DFT results

At the DFT (r2SCAN) level, the (001) face of LaMg$_{5}$Sb$_{9}$Se$_{9}$S$_{11}$ (space group No. 8) shows an E$_{surf}$ of 0.07 J/m².